First-principles data

When Ba₄ZnN in #88 is calculated with DFT-r2SCAN, the resistivity times mean free path along worst axis is 867 ×10⁻¹⁶ Ω m² and the spin polarisation of current is 23 %.

We ran DFT-r2SCAN on TaAl in Cmcm and found that its resistivity times mean free path along worst axis is 15.7 ×10⁻¹⁶ Ω m².